DFT results

Compound & Space group & System & Functional & Mean bond length at the Nb site for 8-fold coordination [angstrom] \\
\hline
Sc$_{2}$TaNbRu$_{2}$Fe$_{2}$ & Pma2, orthorhombic & 2 + 2 superlattice & PBEsol & 2.636 \\